1. AlBaNi2 in Cmmm, no. 65: r2SCAN meta-GGA average volume per atom 21.9 Å3/atom
2. HfO6Sn2Zr in R3m, no. 160: r²SCAN+rVV10 magnetic moment per atom 0.00 μB/atom